With HSE06 hybrid DFT, we obtain for Fe13Co3 (P4/mmm) a mean density of states in a window of roughly ±0.4 eV centred on E_F of 0.408 states/eV per atom, a spin polarisation near the Fermi level of -47.99 % and a maximum local spin moment of 3.089 μ_B.
Calculations on the (010) surface of Sc2Ni2Si (C2/c) (10.0 Å film) with HSE06 hybrid DFT yield a mean density of states in a window of roughly ±0.2 eV centred on E_F of 0.466 states/eV per atom.